- trigonal Ni₃CrSb₄ in P3̄m1: DFT-r2SCAN interband contribution to ε2 at 3 eV 14, interband contribution to ε2 at 5 eV 8.4